Computed values

- trigonal Si2GeSn (P3m1), +3% biaxial strain in the (0001) plane: PET-OMAD-S (machine-learned potential) softest optical mode frequency at q = 0 (negative if unstable) 63.30 cm-1
- cubic GeHfO3 (Pm-3m), at 3 GPa: DFT (PBEsol) softest optical mode frequency at q = 0 (negative if unstable) -238.4 cm-1, relative permittivity εr (electronic contribution, averaged over directions) 8.220, long-wavelength index of refraction (isotropic average) 2.867, ne − no 0.000
- tetragonal lead calcium zirconium oxide (PbCaZr2O6) (P4/mmm): DFT (PBEsol) softest optical mode frequency at q = 0 (negative if unstable) -159.7 cm-1
- HfV2IrO8 (C2/m): PET-OMat-S (machine-learned potential) softest optical mode frequency at q = 0 (negative if unstable) 71.07 cm-1
- trigonal potassium gold oxide (KAu3O2) (P-3m1), on the lattice of RbAu3O2: DFT (PBE) softest optical mode frequency at q = 0 (negative if unstable) -28.39 cm-1
- tetragonal SrTiO3, +2% uniaxial strain along [001], other dimensions held: PET-OMat-S (machine-learned potential) softest optical mode frequency at q = 0 (negative if unstable) -224.9 cm-1
- tetragonal scandium aluminum nitride (ScAlN2) (P4/mmm): PW91 softest optical mode frequency at q = 0 (negative if unstable) 137.6 cm-1
- Ba3TaTi2O9 (P4/mmm): MACE-MPA-0 (machine-learned potential) softest optical mode frequency at q = 0 (negative if unstable) -70.33 cm-1
- tetragonal La2BiF2Cl (P4mm): PET-MAD-S 1.6 (machine-learned potential) softest optical mode frequency at q = 0 (negative if unstable) 51.96 cm-1
- rhombohedral HfSiC2 (R3m): r2SCAN meta-GGA softest optical mode frequency at q = 0 (negative if unstable) 140.6 cm-1, relative permittivity εr (electronic contribution, averaged over directions) 10.53, long-wavelength index of refraction (isotropic average) 3.245
- rhombohedral C (R-3m), -1% biaxial strain in the (0001) plane: rev-vdW-DF2 softest optical mode frequency at q = 0 (negative if unstable) 11.79 cm-1
- rhombohedral In5P3As2 (R3m): DFT (PBE) softest optical mode frequency at q = 0 (negative if unstable) 34.02 cm-1